Relaxed structures from a DFT study of interstitial F at the Ga core of the 90° Shockley partial in GaSb (F-43m)

They can include metastable forms and reference structures, such as a clean host or a free molecule. Learned potentials proposed many of the starting structures, and made any amorphous part.

The defect in the dipole's cell (FGa288Sb288, net moment 1 μB), relaxed in r2SCAN:
577
Lattice="21.2393 -21.3152 0.0118 23.7565 21.3152 -0.032 0 0 17.3492" pbc="T T T"
Sb 22.112 -18.208 0.016
Ga 24.584 -17.306 0.017
Sb 24.482 -14.65 0.012
Sb 16.968 -14.641 0.011
Ga 19.477 -13.754 0.014
Ga 26.946 -13.713 0.007
Sb 11.877 -11.105 0.02
Sb 19.441 -11.092 0.01
Sb 26.916 -11.073 0.003
Ga 21.949 -10.21 0.008
Sb 21.981 -7.551 0.009
Sb 29.425 -7.557 -0.004
Ga 16.982 -6.663 0.001
Ga 24.487 -6.657 0.004
Ga 31.916 -6.695 0.014
Ga 9.295 -6.635 0.018
Sb 31.952 -4.051 0.004
Sb 9.199 -3.97 0.025
Sb 24.605 -4.001 0.007
Ga 4.143 -3.102 0.019
Ga 19.672 -3.114 0.001
Ga 27.109 -3.093 -0.003
Sb 20.038 -0.467 0
Ga 1.228 0.449 0.04
Ga 22.547 0.457 -0.01
Sb 22.867 3.104 -0.002
Sb 30.447 3.073 -0.016
Sb 38.343 3.057 0
Ga 25.393 4.009 0
Ga 40.836 4.015 -0.011
Ga 18.043 4.086 -0.01
Sb 33.092 6.584 0.014
Sb 18.085 6.709 -0.002
Sb 25.505 6.666 0
Ga 28.027 7.546 0.005
Ga 35.619 7.511 -0.01
Ga 20.571 7.577 -0.006
Sb 20.58 10.218 -0.003
Sb 28.061 10.209 -0.001
Ga 15.608 11.044 0.019
Ga 23.067 11.112 -0.009
Ga 30.579 11.089 0.01
Sb 23.024 13.765 -0.014
Sb 30.548 13.759 -0.005
Ga 18.052 14.574 -0.02
Ga 25.514 14.657 -0.013
Sb 25.406 17.314 -0.02
Ga 20.402 18.179 -0.018
Sb 3.769 -0.446 0.107
Ga 8.504 0.417 0.078
Ga 33.052 3.882 0.053
Sb 15.583 13.677 0.055
Ga 34.45 -3.268 0.155
Ga 15.578 0.73 0.159
Sb 34.939 -0.684 0.614
F 13.739 0.505 0.617
Ga 12.075 0.663 1.65
Sb 37.581 -0.648 1.907
Sb 13.214 -3.868 2.018
Sb 30.621 -11.088 2.146
Ga 13.165 -6.563 2.101
Ga 15.85 -3.088 2.136
Sb 31.054 -0.483 2.11
Ga 26.23 0.465 2.135
Ga 42.521 0.471 2.142
Sb 11.818 3.263 2.067
Ga 7.015 4.061 2.131
Ga 9.402 7.604 2.103
Sb 21.653 17.283 2.146
Ga 24.119 18.192 2.148
Sb 18.382 -18.194 2.177
Ga 20.87 -17.294 2.184
Sb 20.748 -14.642 2.179
Sb 28.18 -14.617 2.159
Ga 15.649 -13.802 2.18
Ga 23.239 -13.754 2.177
Sb 15.647 -11.112 2.173
Sb 23.198 -11.1 2.173
Ga 33.124 -10.282 2.158
Ga 10.619 -10.173 2.193
Ga 18.171 -10.217 2.182
Ga 25.687 -10.199 2.175
Sb 33.113 -7.659 2.16
Sb 10.627 -7.473 2.183
Sb 18.21 -7.544 2.188
Sb 25.714 -7.549 2.171
Ga 20.738 -6.666 2.18
Ga 28.208 -6.664 2.162
Sb 5.448 -3.97 2.197
Sb 20.866 -4.003 2.189
Sb 28.302 -4.011 2.162
Ga 37.999 -3.255 2.152
Ga 23.392 -3.097 2.175
Ga 30.798 -3.142 2.178
Ga 7.952 -3.023 2.236
Sb 23.699 -0.447 2.181
Ga 18.956 0.443 2.216
Sb 4.583 3.103 2.177
Sb 19.16 3.101 2.168
Sb 26.633 3.107 2.165
Ga 36.924 3.85 2.159
Ga 21.66 4.002 2.17
Ga 29.205 3.974 2.168
Ga 14.295 4.108 2.155
Sb 29.292 6.647 2.171
Sb 36.878 6.561 2.153
Sb 14.341 6.731 2.161
Sb 21.769 6.658 2.166
Ga 16.84 7.548 2.17
Ga 31.84 7.495 2.197
Ga 24.269 7.562 2.168
Sb 16.85 10.181 2.182
Sb 24.305 10.221 2.164
Sb 31.866 10.193 2.176
Ga 19.328 11.081 2.167
Ga 26.81 11.115 2.165
Sb 19.289 13.727 2.163
Sb 26.784 13.778 2.16
Ga 21.762 14.631 2.157
Ga 29.291 14.679 2.167
Sb 23.778 20.85 2.163
Ga 35.588 -6.813 2.26
Sb 35.56 -4.184 2.341
Sb 16.467 -0.476 2.286
Ga 5.064 0.46 2.269
Sb 34.278 2.996 2.272
Sb 7.654 -0.36 2.442
Ga 33.515 0.43 2.544
Sb 12.654 -0.427 4.018
Sb 41.236 -0.466 4.241
Ga 38.661 0.443 4.175
Sb 16.965 -14.655 4.342
Sb 24.474 -14.654 4.348
Ga 19.476 -13.765 4.345
Ga 26.95 -13.762 4.344
Sb 19.445 -11.104 4.343
Sb 26.903 -11.118 4.338
Ga 14.389 -10.167 4.331
Ga 21.953 -10.218 4.342
Ga 29.383 -10.245 4.323
Sb 21.99 -7.56 4.341
Sb 29.379 -7.615 4.329
Sb 14.406 -7.471 4.31
Ga 31.88 -6.845 4.328
Ga 24.492 -6.658 4.338
Sb 31.877 -4.23 4.32
Sb 39.214 -4.069 4.345
Sb 24.613 -4.003 4.336
Ga 27.117 -3.104 4.33
Ga 12.047 -3.035 4.253
Sb 27.383 -0.451 4.319
Ga 29.877 0.437 4.261
Ga 1.239 0.459 4.337
Sb 15.446 3.113 4.3
Sb 22.872 3.106 4.34
Sb 38.314 3.088 4.31
Sb 8.184 3.234 4.341
Ga 17.944 3.987 4.333
Ga 25.4 4.012 4.332
Ga 40.834 3.999 4.305
Ga 10.627 4.164 4.282
Sb 18.038 6.636 4.336
Sb 25.516 6.675 4.334
Sb 10.639 6.777 4.27
Ga 20.529 7.532 4.332
Ga 35.625 7.499 4.333
Ga 13.127 7.599 4.332
Ga 28.04 7.567 4.332
Sb 13.12 10.221 4.335
Sb 20.561 10.183 4.33
Sb 28.085 10.238 4.331
Ga 23.047 11.091 4.333
Ga 30.609 11.139 4.334
Sb 23.01 13.746 4.327
Sb 30.613 13.827 4.328
Ga 18.053 14.6 4.337
Ga 25.499 14.64 4.326
Sb 25.383 17.295 4.319
Ga 20.408 18.198 4.307
Sb 22.12 -18.204 4.353
Ga 24.592 -17.301 4.359
Sb 11.878 -11.114 4.355
Ga 16.954 -6.621 4.354
Ga 9.379 -6.515 4.362
Sb 17.045 -3.947 4.367
Sb 9.388 -3.804 4.369
Ga 4.109 -3.118 4.355
Ga 19.623 -3.093 4.352
Sb 3.744 -0.46 4.366
Sb 20 -0.447 4.446
Ga 15.153 0.463 4.375
Ga 22.537 0.458 4.384
Sb 30.432 3.058 4.36
Sb 33.089 6.585 4.397
Ga 15.621 11.033 4.357
Sb 15.604 13.657 4.389
Ga 34.291 -3.295 4.507
Ga 33.054 3.887 4.451
Ga 8.788 0.673 4.717
Sb 33.801 -0.699 5.003
Ga 11.049 0.661 5.782
Sb 31.178 -0.666 6.273
Sb 37.681 -0.5 6.412
Ga 42.484 0.453 6.423
Sb 11.806 3.157 6.391
Sb 18.353 -18.207 6.512
Ga 20.849 -17.31 6.519
Sb 20.735 -14.654 6.518
Sb 28.179 -14.607 6.529
Ga 23.229 -13.767 6.519
Ga 15.699 -13.748 6.51
Sb 15.672 -11.076 6.496
Sb 23.189 -11.112 6.514
Sb 30.624 -11.086 6.495
Ga 10.62 -10.176 6.523
Ga 18.193 -10.202 6.508
Ga 25.678 -10.217 6.506
Ga 33.117 -10.249 6.517
Sb 25.701 -7.568 6.507
Sb 33.11 -7.625 6.524
Sb 10.628 -7.479 6.528
Sb 18.231 -7.539 6.503
Ga 20.756 -6.662 6.507
Ga 28.194 -6.703 6.502
Ga 13.164 -6.57 6.504
Sb 28.262 -4.061 6.504
Sb 5.421 -4.006 6.514
Sb 20.884 -4.004 6.504
Sb 13.212 -3.879 6.503
Ga 30.755 -3.266 6.476
Ga 37.961 -3.165 6.493
Ga 23.414 -3.1 6.507
Ga 7.912 -3.05 6.521
Sb 23.766 -0.453 6.526
Ga 26.275 0.476 6.512
Sb 4.581 3.116 6.519
Sb 19.129 3.088 6.51
Sb 26.624 3.121 6.508
Ga 14.29 4.02 6.478
Ga 21.642 3.989 6.503
Ga 29.177 4.002 6.502
Ga 37.034 3.979 6.518
Ga 7.023 4.074 6.538
Sb 21.757 6.649 6.503
Sb 36.948 6.65 6.499
Sb 14.327 6.664 6.486
Sb 29.281 6.668 6.508
Ga 16.819 7.522 6.506
Ga 24.262 7.548 6.501
Ga 31.818 7.542 6.533
Ga 9.412 7.599 6.462
Sb 16.846 10.159 6.52
Sb 24.3 10.207 6.5
Sb 31.857 10.223 6.512
Ga 19.326 11.059 6.498
Ga 26.805 11.097 6.5
Sb 19.298 13.704 6.491
Sb 26.772 13.758 6.494
Ga 21.762 14.642 6.492
Ga 29.277 14.65 6.493
Sb 21.656 17.299 6.481
Ga 24.125 18.206 6.486
Sb 23.793 20.868 6.471
Ga 35.598 -6.805 6.561
Sb 35.568 -4.178 6.613
Ga 15.804 -3.013 6.554
Sb 7.326 -0.433 6.626
Ga 18.669 0.45 6.584
Ga 4.846 0.455 6.567
Sb 34.517 3.052 6.613
Sb 16.058 -0.35 6.724
Ga 35.238 0.472 6.875
Sb 11.043 -0.414 8.261
Sb 14.445 -7.521 8.648
Sb 39.21 -4.1 8.636
Ga 11.701 -3.01 8.567
Sb 27.58 -0.456 8.604
Sb 41.376 -0.469 8.627
Ga 30.169 0.442 8.581
Ga 38.885 0.421 8.563
Sb 30.481 3.09 8.641
Ga 10.673 4.098 8.58
Sb 10.64 6.723 8.618
Sb 22.109 -18.207 8.691
Ga 24.582 -17.306 8.694
Sb 24.481 -14.65 8.688
Sb 16.969 -14.642 8.685
Ga 19.477 -13.755 8.688
Ga 26.945 -13.713 8.684
Sb 11.881 -11.1 8.695
Sb 19.444 -11.093 8.682
Sb 26.917 -11.073 8.679
Ga 14.404 -10.2 8.671
Ga 21.953 -10.208 8.682
Ga 29.405 -10.194 8.663
Sb 29.426 -7.554 8.675
Sb 21.99 -7.549 8.681
Ga 16.983 -6.65 8.673
Ga 24.498 -6.655 8.679
Ga 31.921 -6.701 8.689
Ga 9.298 -6.626 8.696
Sb 31.967 -4.053 8.688
Sb 9.204 -3.96 8.703
Sb 17.108 -3.988 8.665
Sb 24.625 -3.995 8.678
Ga 4.141 -3.102 8.697
Ga 19.661 -3.109 8.675
Ga 27.14 -3.095 8.677
Sb 20.021 -0.462 8.669
Ga 1.224 0.45 8.713
Ga 22.542 0.455 8.668
Sb 8.258 3.112 8.671
Sb 22.864 3.102 8.674
Sb 38.343 3.054 8.673
Sb 15.515 3.233 8.674
Ga 33.08 3.913 8.726
Ga 25.391 4.008 8.678
Ga 40.835 4.012 8.663
Ga 17.995 4.058 8.673
Sb 33.098 6.605 8.687
Sb 18.067 6.688 8.677
Sb 25.503 6.666 8.675
Ga 28.027 7.544 8.681
Ga 35.628 7.519 8.666
Ga 13.124 7.567 8.651
Ga 20.552 7.567 8.671
Sb 13.121 10.191 8.659
Sb 20.574 10.212 8.673
Sb 28.062 10.209 8.675
Ga 15.612 11.035 8.686
Ga 23.061 11.11 8.667
Ga 30.579 11.093 8.686
Sb 15.59 13.664 8.715
Sb 23.021 13.764 8.662
Sb 30.551 13.763 8.672
Ga 18.054 14.575 8.65
Ga 25.512 14.657 8.663
Sb 25.404 17.314 8.656
Ga 20.404 18.182 8.65
Ga 34.47 -3.272 8.826
Sb 3.766 -0.447 8.782
Ga 8.57 0.433 8.778
Ga 14.929 0.677 9.002
Sb 34.991 -0.69 9.276
Ga 12.652 0.671 10.041
Sb 37.599 -0.66 10.602
Sb 13.226 -3.859 10.686
Sb 11.873 3.163 10.713
Sb 28.182 -14.616 10.835
Sb 15.651 -11.109 10.849
Sb 23.2 -11.097 10.848
Sb 30.621 -11.089 10.824
Ga 33.119 -10.273 10.836
Sb 33.11 -7.651 10.845
Sb 25.722 -7.544 10.848
Ga 28.216 -6.655 10.842
Ga 13.17 -6.551 10.775
Sb 28.326 -4.001 10.848
Ga 38.014 -3.268 10.825
Ga 15.856 -3.05 10.809
Ga 23.412 -3.094 10.845
Sb 31.138 -0.482 10.841
Sb 23.779 -0.448 10.819
Ga 26.337 0.454 10.792
Ga 42.508 0.469 10.812
Sb 19.157 3.102 10.84
Sb 26.654 3.105 10.831
Ga 36.933 3.859 10.834
Ga 21.655 4.003 10.843
Ga 29.226 3.96 10.849
Ga 7.018 4.061 10.805
Ga 14.283 4.158 10.8
Sb 29.302 6.637 10.84
Sb 36.886 6.568 10.828
Sb 21.766 6.658 10.839
Sb 14.351 6.764 10.841
Ga 9.407 7.601 10.779
Ga 16.848 7.565 10.845
Ga 24.267 7.562 10.843
Sb 24.304 10.221 10.839
Ga 19.33 11.09 10.841
Ga 26.81 11.115 10.84
Sb 19.288 13.734 10.836
Sb 26.784 13.778 10.835
Ga 21.761 14.636 10.831
Ga 29.291 14.68 10.843
Sb 21.65 17.287 10.82
Ga 24.116 18.194 10.822
Sb 23.767 20.851 10.832
Sb 18.378 -18.195 10.853
Ga 20.865 -17.293 10.859
Sb 20.746 -14.641 10.853
Ga 15.654 -13.797 10.855
Ga 23.237 -13.752 10.852
Ga 10.622 -10.167 10.868
Ga 18.176 -10.216 10.853
Ga 25.689 -10.195 10.85
Sb 10.633 -7.467 10.858
Sb 18.219 -7.544 10.853
Ga 35.597 -6.839 10.919
Ga 20.747 -6.664 10.85
Sb 5.45 -3.97 10.873
Sb 20.881 -4.001 10.85
Ga 30.829 -3.138 10.872
Ga 7.954 -3.021 10.914
Sb 16.419 -0.435 10.877
Ga 18.912 0.448 10.863
Ga 5.066 0.46 10.938
Sb 34.295 3.02 10.939
Sb 4.585 3.103 10.851
Ga 31.846 7.499 10.876
Sb 16.854 10.194 10.857
Sb 31.869 10.196 10.851
Sb 35.588 -4.223 10.991
Sb 7.655 -0.359 11.111
Ga 33.62 0.441 11.206
Sb 12.668 -0.371 12.578
Ga 12.075 -2.972 12.908
Sb 41.237 -0.466 12.922
Ga 38.665 0.445 12.867
Sb 15.45 3.11 12.936
Ga 10.661 4.12 12.906
Sb 10.649 6.746 12.93
Sb 22.117 -18.202 13.026
Ga 24.59 -17.298 13.028
Sb 16.966 -14.655 13.018
Sb 24.474 -14.65 13.021
Ga 19.476 -13.764 13.02
Ga 26.95 -13.756 13.015
Sb 11.88 -11.112 13.029
Sb 19.446 -11.102 13.017
Sb 26.906 -11.111 13.014
Ga 14.39 -10.163 13.006
Ga 21.954 -10.215 13.017
Ga 29.386 -10.231 12.997
Sb 21.994 -7.556 13.014
Sb 29.388 -7.6 13.01
Sb 14.409 -7.466 12.981
Ga 31.884 -6.804 13.012
Ga 24.497 -6.652 13.014
Ga 16.962 -6.629 13.017
Ga 9.385 -6.502 13.035
Sb 31.911 -4.188 13.027
Sb 39.216 -4.072 13.026
Sb 17.062 -3.96 13.014
Sb 24.626 -3.997 13.01
Sb 9.41 -3.789 13.039
Ga 4.106 -3.119 13.028
Ga 19.639 -3.099 13.015
Ga 27.133 -3.096 13.016
Sb 3.732 -0.461 13.028
Sb 20.061 -0.457 13.043
Sb 27.444 -0.449 13.007
Ga 15.163 0.449 13.007
Ga 29.966 0.403 13.039
Ga 1.229 0.46 13.005
Ga 22.591 0.454 13.012
Sb 30.443 3.047 13.044
Sb 22.886 3.107 13.002
Sb 38.311 3.09 12.99
Sb 8.197 3.233 13.007
Ga 17.94 3.991 13.001
Ga 25.414 4.007 13.002
Ga 40.831 3.999 12.983
Sb 18.041 6.642 13.01
Sb 25.523 6.671 13.002
Ga 20.531 7.536 13.006
Ga 35.626 7.5 13.008
Ga 13.122 7.61 13.005
Ga 28.047 7.561 13.002
Sb 13.117 10.23 13.013
Sb 20.561 10.186 13.004
Sb 28.09 10.235 13.001
Ga 15.619 11.036 13.035
Ga 23.047 11.093 13.007
Ga 30.613 11.141 13.01
Sb 23.008 13.748 13.001
Sb 30.619 13.831 13.003
Ga 18.051 14.598 13.013
Ga 25.497 14.64 13
Sb 25.38 17.295 12.993
Ga 20.408 18.198 12.984
Ga 34.359 -3.298 13.143
Ga 33.056 3.882 13.126
Sb 33.094 6.582 13.073
Sb 15.601 13.659 13.068
Ga 8.771 0.667 13.382
Sb 33.954 -0.723 13.563
Ga 11.06 0.684 14.385
Sb 31.306 -0.578 15.086
Sb 37.707 -0.503 15.111
Ga 42.488 0.452 15.103
Sb 11.808 3.159 15.061
Ga 14.29 4.019 15.096
Ga 9.414 7.591 15.112
Sb 23.797 20.868 15.147
Sb 18.353 -18.207 15.189
Ga 20.848 -17.309 15.194
Sb 20.736 -14.652 15.194
Sb 28.178 -14.606 15.199
Ga 15.696 -13.751 15.185
Ga 23.23 -13.763 15.193
Sb 15.67 -11.077 15.17
Sb 23.191 -11.107 15.189
Sb 30.626 -11.091 15.162
Ga 10.623 -10.174 15.197
Ga 18.192 -10.205 15.183
Ga 25.68 -10.206 15.18
Ga 33.115 -10.243 15.194
Sb 25.707 -7.557 15.185
Sb 33.108 -7.618 15.201
Sb 10.632 -7.475 15.199
Sb 18.23 -7.542 15.175
Ga 35.597 -6.797 15.244
Ga 20.755 -6.664 15.181
Ga 28.2 -6.675 15.18
Ga 13.167 -6.554 15.173
Sb 5.421 -4.01 15.186
Sb 20.887 -4.006 15.174
Sb 28.29 -4.033 15.189
Sb 13.216 -3.855 15.165
Ga 30.769 -3.153 15.158
Ga 37.967 -3.167 15.177
Ga 7.913 -3.058 15.184
Ga 15.834 -3.069 15.214
Ga 23.415 -3.099 15.177
Sb 23.759 -0.452 15.186
Sb 16.255 -0.42 15.237
Ga 18.813 0.446 15.195
Ga 4.821 0.459 15.229
Ga 26.266 0.471 15.177
Sb 4.58 3.119 15.187
Sb 19.152 3.097 15.168
Sb 26.629 3.117 15.182
Ga 21.662 3.993 15.169
Ga 29.184 4.003 15.182
Ga 37.021 3.973 15.196
Ga 7.024 4.076 15.197
Sb 36.945 6.645 15.175
Sb 14.328 6.665 15.153
Sb 21.768 6.652 15.172
Sb 29.283 6.667 15.182
Ga 16.821 7.528 15.177
Ga 24.272 7.548 15.171
Ga 31.821 7.537 15.21
Sb 16.843 10.167 15.2
Sb 24.303 10.207 15.171
Sb 31.86 10.22 15.187
Ga 19.326 11.06 15.173
Ga 26.808 11.095 15.171
Sb 19.296 13.705 15.168
Sb 26.772 13.756 15.166
Ga 21.76 14.642 15.167
Ga 29.276 14.647 15.165
Sb 21.654 17.299 15.159
Ga 24.123 18.206 15.162
Sb 35.571 -4.172 15.295
Sb 7.292 -0.445 15.272
Sb 34.507 3.032 15.291
Ga 35.256 0.455 15.523
Sb 10.967 -0.444 16.891
Ga 11.699 -3.024 17.245
Ga 30.016 0.431 17.217
Ga 38.908 0.431 17.245
Ga 10.642 4.112 17.226
Ga 14.4 -10.202 17.344
Ga 29.405 -10.198 17.33
Sb 14.44 -7.52 17.318
Sb 39.208 -4.102 17.322
Sb 17.12 -4 17.344
Sb 27.461 -0.453 17.329
Sb 41.389 -0.471 17.312
Sb 8.239 3.103 17.338
Sb 15.543 3.322 17.321
Sb 10.63 6.733 17.283
Ga 13.123 7.555 17.32
Sb 13.122 10.182 17.331
